First-principles data

GaN(112̄0) surface without adsorbates, reaction Mg(C5H5)2(g) → MgC5H5* + C5H5* (dissociative adsorption; MgC5H5 goes to the Ga atom and C5H5 to the N atom) at two top atoms that surface each other across a trough (bare Ga and bare N), 1.14 nm² slab cell | rev-vdW-DF2//r²SCAN+rVV10 (remark: not checked against measurements) | reactant adsorption energy (negative if bound): -1.62 eV
hydroxylated α-Al2O3(0001), with 15.3 bridging OH per nm², C atom (in a molecule with no bond to the surface; bonded to 3 H and C) of intact adsorbed EtOH, coverage 0.73 per nm² | PBEsol ΔSCF on r²SCAN+rVV10 geometries (remark: not checked against measurements) | core-level C 1s binding-energy shift (relative to C bonded to 3 H and C in gaseous EtOH): -1.03 eV
substitutional silver impurity on a host site 0.8 Å below the stepped (101̄5) face of ruthenium | BEEF-vdW on rescaled rev-vdW-DF2 geometries (remark: the same calculation in rev-vdW-DF2 missed its lab check on pure metals) | Ag-for-Ru substitution energy vs. solid silver and ruthenium: 0.42 eV | solute segregation energy (zero at the corresponding site 3.9 Å deep, negative where this site is more stable): -1.35 eV
bare wurtzite ZnO(10-10), recoil ejection of O from the surface, outermost O atom with 3 O-Zn bonds to the surface, 7.07 eV recoil along the outward surface normal, 1.34 nm² cell, 0 K, single trajectory | r²SCAN molecular dynamics | strongest attractive force pulling the oxygen atom back towards the surface: 4.47 eV/Å | displacement of O along the outward surface normal at the maximum restoring force: 1.07 angstrom | ejection angle from the surface normal as the O clears the surface: 42 ° | in-plane Ek of the O recoil as it escapes the surface: 0.32 eV | total kinetic energy of the slab atoms at the moment the O comes clear: 0.37 eV | displacement of the most displaced slab atom as the oxygen atom clears the surface: 0.55 angstrom
a 6-atom Ni cluster on α-cristobalite SiO2(101) with 4.9 F per nm², lowest flat-lying form | r²SCAN+rVV10 (remark: the flat form isn't level) | minimum Ni–Ni distance within the cluster: 2.21 angstrom | closest contact with a surface O atom: 1.94 angstrom | Σq_Bader over the cluster atoms: 0.64 e | Hirshfeld-partitioned net spin moment on the supported cluster: 6.1 μB | E_adh, frozen free-cluster reference (positive = bound): 1.08 eV
gaseous HfCp2(OH), name: bis(cyclopentadienyl)(hydroxo)hafnium | r²SCAN-D4//ωB97X-D3(BJ) (remark: not checked against measurements) | IE_v: 5.67 eV | adiabatic IE: 5.61 eV
S-covered Ni(111) at a coverage of 19.2 S atoms/nm², starting from the clean surface, reaction H2S(g) → S(surface) + H2(g), lateral cell area of 0.62 nm² | RPBE//r²SCAN+rVV10 (remark: r2SCAN+rVV10 missed its lab check; a rebuilt layer, which a real surface needn't reach; its electronic state is in doubt) | ΔEr averaged over coverage from 0 to this value: -0.56 eV
CF2 adsorbed on Ge(100)-(2×1), with one H on each dimer atom, coverage 0.78 per nm², intact | rev-vdW-DF2//r²SCAN+rVV10 (remark: not checked against measurements; at best metastable, as a reacted form is lower in r2SCAN+rVV10) | E_ads (negative for stable adsorption): -0.37 eV
amorphous oxide with a metal composition of In:Ga:Zn = 3:1:1, Ga atom (bonded to 4 O at 1.81 to 1.87 Å) (the higher in coupling of 2 such), pristine structure from quench run 3 | DFT (r2SCAN) (remark: such values missed their lab check; a learned potential made the glass) | ⁷¹Ga quadrupole coupling C_Q (eQV_zz/h): 12.7 MHz | electric-field-gradient (EFG) asymmetry η: 0.68
gaseous Cu(Me-amd), 10 Pa in 100 Pa of N2, Me-amd: N,N'-dimethylacetamidinate | unimolecular rate theory on ωB97M(2)//PBE0-D3(BJ) (remark: the same calculation in ωB97M-V missed its lab check on main-group rates; the vapour is mostly oligomers, which may decompose faster; faster routes may be missing) | log10 of the upper limit to the total single-step unimolecular decomposition rate via monomers in s⁻¹ at 100 °C: -29.8 | log10 of the upper limit to the total single-step unimolecular decomposition rate via monomers in s⁻¹ at 200 °C: -18.2 | log10 of the upper limit to the total single-step unimolecular decomposition rate via monomers in s⁻¹ at 300 °C: -10.7 | log10 of the upper limit to the total single-step unimolecular decomposition rate via monomers in s⁻¹ at 400 °C: -5.7 | temperature at which an upper bound on the total one-step unimolecular decomposition rate by way of monomers reaches 0.01 s⁻¹: 510 °C
bare h-La₂O₃(0001), adsorbed product of the step Hf(NMe2)4 → Hf(NMe2)3* + NMe2*, θ = 0.83 nm⁻² | r²SCAN on r²SCAN+rVV10 geometries (remark: the product may have lower forms) | ΔE_vac (adsorbate-covered minus adsorbate-free surface): 0.27 eV
a-HfO₂ with an OH site density of 6.7 sites/nm², reaction O-H* + PCl3 → O-PCl2* + HCl, lateral cell area: 1.19 nm² | r²SCAN+rVV10 (remark: one patch of a glass that a learned potential made; other bonds change too) | newly formed P-O bond length in the product: 1.56 angstrom
otherwise H-covered Si(110), reaction Si2Cl6(g) → SiCl3* + SiCl3* (dissociative adsorption) at two bonded surface atoms (bare Si and bare Si), 1.25 nm² cell | rev-vdW-DF2//r²SCAN+rVV10 (remark: not checked against measurements) | reaction energy relative to the separated reactants: -1.82 eV
bare Mo(110), reaction Mo(PhEt)2 → C16H19Mo* + H* (by C-H scission; Mo(PhEt)2 = bis(ethylbenzene)molybdenum) at a full inhibitor layer of (dimethylamino)trimethylsilane (bound by SiMe3(NMe2) → SiC5H14N* + ½ H2; 2.0 per nm²), less one molecule per cell,, 1.54 nm² cell | rev-vdW-DF2//r²SCAN+rVV10 (remark: not checked against measurements) | ΔE‡ (from the adsorbed state): 0.13 eV
SiH-NH + HF₂⁻ reaction (aq, Si–N cleavage, corner site of the Si₄(NH)₆ cage model of silicon nitride, other corners bearing H), 3 additional explicit H₂O, etchant at 1 mol L⁻¹, alternative pathway (associative) rather than the lowest found | PBE0-D3(BJ)/SMD//B3LYP-D4 (remark: this method missed its lab check; ωB97M-V's Si-N barriers are far below those from measured etch rates) | activation free energy at 25 °C (largest rise from the reactants or any earlier minimum): 49.8 kJ mol⁻¹
Ta replacing Mo at the (112)[11̄0] STGB in C11b MoSi₂, substitutional at the most open Mo site, one solute per 0.82 nm² | DFT (r2SCAN) (remark: not checked against measurements) | E_seg relative to a substitutional site in bulk MoSi₂ (negative if bound): -0.75 eV
gaseous SbF3 | PBE0-D3(BJ) | dipole moment of the molecule, μ: 3.68 D | E_HOMO: -9.79 eV | calculated H-L gap: 8.09 eV | zero-point correction: 15.5 kJ mol⁻¹ | standard-state entropy at 298 K: 303 J/(mol K) | harmonic wavenumber of the strongest infrared band: 641 cm-1
TiC in Fm-3m, randomly placed N atoms on C sites, 5.8 per 100 lattice sites, or 12% of the C sites | DFT-PBEsol | density of states at the Fermi level: 0.20 states/(eV atom)
Ir₃Sn₇ in Im3̄m, #229, DFT-r2SCAN optimised crystal structure | hybrid DFT (HSE06) (remark: its Fermi surface is small, so slight doping could change this greatly) | specific Sharvin conductance, (001) plane: 0.0219 ×10¹⁵ S/m² | specific Sharvin conductance, (110) plane: 0.0214 ×10¹⁵ S/m² | specific Sharvin conductance, (111) plane: 0.0214 ×10¹⁵ S/m²
adsorbed BBB on the Ni-terminated (100) surface of δ-Ni₂Si (axis convention b < a < c) | RPBE//rev-vdW-DF2 (remark: the same calculation in rev-vdW-DF2 missed its lab check) | formation energy relative to BH₃(g) and H₂(g): -1.51 eV
AlH(CH₃)₂I adspecies on the Al termination of Al₃Ta(110) | rev-vdW-DF2 | net atoms-in-molecules (AIM) charge of the adsorbate: -0.82 e | adsorption-induced work function shift Δφ for a surface area of 1.4 nm² per adsorbate: 0.29 eV | highest-frequency harmonic mode of the adsorbate: 3013 cm-1
aqueous cleavage of the Ge-H bond of GeH(GeH3)2-H (a cluster model of germanium) by OH⁻ with N(CH3)4⁺, 3 extra waters included explicitly, relative to the preassociated etchant at 1 M, direct path without adduct, other than the lowest found | PBE0-D3(BJ)/SMD//B3LYP-D4 (remark: this method missed its lab check; ωB97M-V's barriers for Ge and SiGe are far above those from measured etch rates) | activation free energy at 25 °C (largest rise from the reactants or any earlier minimum): 117.8 kJ mol⁻¹
cubic diamond (C), Ru_C, uncharged defects, concentration 1×10^20 cm^-3 | HSE06 (partly with r²SCAN force constants) + T-matrix and Boltzmann transport (remark: the same calculation in r2SCAN missed its lab check; from a small supercell, whose images affect the defect strongly) | 200 K lattice thermal conductivity: 800 W/(m·K) | 400 K lattice thermal conductivity: 537 W/(m·K) | 600 K lattice thermal conductivity: 476 W/(m·K)
amorphous Si3N4 with 4.3 NH2 and 4.3 NH per nm², reaction [C5H7O2]* + Ti(NMe2)4 → NMe2* + [C5H7O2]Ti(NMe2)3 (Ti(NMe2)4 = tetrakis(dimethylamido)titanium) at a full inhibitor layer of acetylacetone (enol) (bound by Hacac + NH2* → C5H7O2* + NH3; 3.4 per nm²), 1.16 nm² cell, gas at 10 Pa | transition-state theory on r²SCAN+rVV10 (remark: not checked against measurements; from a constrained structure, not a true saddle; its edge-sharing tetrahedra may be unusually reactive; one patch of a glass that a learned potential made; the slab has a lower form; with estimated vibrations) | activation energy for reaction out of the adsorbed state from the Arrhenius equation at 250 °C: 5.29 eV | log10(ν / s⁻¹) of the reaction out of the adsorbed state at 250 °C: 10.9 | log10[k(250 °C)/s⁻¹] for the adsorbed precursor state reacting: -40.1 | lg of the reactive collision probability at the surface at 250 °C: -53.0